Calculated properties

Q: What does r²SCAN give for Ba3CaRe2O9 [P-3m1]?
A: The volume is 14 A^3/atom.

Task: estimate the r²SCAN+rVV10 result for Rb2Li2ThTe4 [C2/m].
Answer: volume 34 A^3/atom

Task: estimate the r²SCAN result for Al2Ga2MgCa [P-3m1, No. 164].
Answer: volume 20 A^3/atom

Q: What does r²SCAN+rVV10 give for Sm(NH2SO3)3·2H2O [P-1]?
A: The volume is 10 A^3/atom.

Task: estimate the r²SCAN result for TaU2Na3N6 [C2/m, No. 12].
Answer: volume 14 A^3/atom

Q: What does r²SCAN+U give for NiZnCuF6 [P42nm, No. 102]?
A: The volume is 11 A^3/atom.

Task: estimate the r²SCAN result for Pd7ScTe2 [I4/mmm, No. 139].
Answer: volume 18 A^3/atom

Q: What does r²SCAN give for NiMoTi2 [P4/mmm, No. 123]?
A: The volume is 14 A^3/atom.

Q: What does r²SCAN give for ScCeBa2O6 [I4/m, No. 87]?
A: The volume is 16 A^3/atom.

Q: What does r²SCAN give for SnThLi2S4 [P2/m, No. 10]?
A: The volume is 22 A^3/atom.

Task: estimate the r²SCAN result for PdScAs [P63mc, No. 186].
Answer: volume 18 A^3/atom

Task: estimate the r²SCAN+rVV10 result for PbIrBr6 [C2/m].
Answer: volume 33 A^3/atom

Task: estimate the r²SCAN result for AgPd3Sc4 [P4/mmm, No. 123].
Answer: volume 18 A^3/atom

Q: What does r²SCAN give for MoTaTi [Cm, No. 8]?
A: The volume is 17 A^3/atom.

Task: estimate the r²SCAN result for CuPd4Sc5 [P4/mmm, No. 123].
Answer: volume 18 A^3/atom

Task: estimate the r²SCAN result for Mg2La3Ca2 [Cmmm, No. 65].
Answer: volume 35 A^3/atom

Task: estimate the r²SCAN+rVV10 result for AlYSr2Te5 [Cmc21, No. 36].
Answer: volume 33 A^3/atom

Q: What does r²SCAN+rVV10 give for RbCd2Cl5 [Cmcm]?
A: The volume is 26 A^3/atom.

Q: What does r²SCAN+rVV10 give for BaCdCl4 [P4/nbm]?
A: The volume is 29 A^3/atom.

Q: What does r²SCAN give for FeMn2B2 [Cmmm, No. 65]?
A: The volume is 9 A^3/atom.

Q: What does r²SCAN+rVV10 give for Ba4KCl10 [C2/m, No. 12]?
A: The volume is 32 A^3/atom.

Task: estimate the r²SCAN result for Al10Ru2Sc [Cmcm, No. 63].
Answer: volume 16 A^3/atom

Q: What does r²SCAN give for Ga3CoCa [C2/m, No. 12]?
A: The volume is 18 A^3/atom.

Q: What does r²SCAN give for K2TeF6 [P31c, No. 159]?
A: The volume is 16 A^3/atom.

Task: estimate the r²SCAN+rVV10 result for CdLiNaTe2 [P3m1, No. 156].
Answer: volume 28 A^3/atom

Q: What does r²SCAN give for VLa4OSe6 [P63mc, No. 186]?
A: The volume is 24 A^3/atom.

Task: estimate the r²SCAN result for Pb2SrO2Se [P21/m, No. 11].
Answer: volume 24 A^3/atom

Q: What does r²SCAN+rVV10 give for AgK5O2Te [P4/mmm, No. 123]?
A: The volume is 29 A^3/atom.

Task: estimate the r²SCAN+rVV10 result for SnSrLi2Br6 [C2/c, No. 15].
Answer: volume 31 A^3/atom

Task: estimate the r²SCAN result for PaInTl2F8 [I-4m2, No. 119].
Answer: volume 19 A^3/atom

Task: estimate the r²SCAN result for Sr3In3Ga8 [Immm].
Answer: volume 23 A^3/atom

Task: estimate the r²SCAN result for Mg3Cu4Al7 [C2/m].
Answer: volume 16 A^3/atom